Within transition-state theory on HSE06-D3(BJ)//r2SCAN+rVV10, the reaction O-H* + HfCl4 → O-HfCl3* + HCl at a full inhibitor layer of benzoic acid (bound by PhCOOH + OH* → C7H5O2* + H2O; 5.0 per nm²) on amorphous HfO2 with 6.7 OH/nm² (in-plane cell area 1.19 nm², pressure of the gas 10 Pa) (remark: not checked against measurements; from a constrained structure, not a true saddle; one patch of a glass that a learned potential made; with estimated vibrations) is found to have a lg(k/s⁻¹) for the reaction starting from the adsorbed state, 250 °C of -27.3.